Simulation summary

According to HSE06, a (001) slab of AgGaTe$_2$ [I$\bar{4}$2d, #122] (top layer a half-occupied layer of Te, then AgGa, from the bulk band edges) has an electron affinity χ of 3.74 eV. According to r²SCAN with HSE06 band edges, a lithium-for-cadmium substitution (Li$_\text{Cd}$) in CdGeAsP [I2$_1$2$_1$2$_1$, #24] (at the chemical potential limit most favorable to the defect) has a ΔH$_f$ (E$_F$ = E$_{VBM}$ + E$_g$/2) of 0.46 eV. At the r²SCAN with HSE06 band edges level, La on Ca's site in Ca2Pt3O8 [R-3m] (remark: further charges may be stable) shows an emission FWHM at 300 K for hole capture in charge state 0 of 0.57 eV. According to r²SCAN+rVV10, a (110) slab of Zn$_2$Sn$_2$Sb$_3$As [C2, #5] (top layer Sb, then Zn and, on the other side, top layer Zn, then As) has an average surface energy of the two slab faces of 0.71 J/m^2 and a tensile surface stress averaged over both faces and all in-plane directions of 1.1 N/m.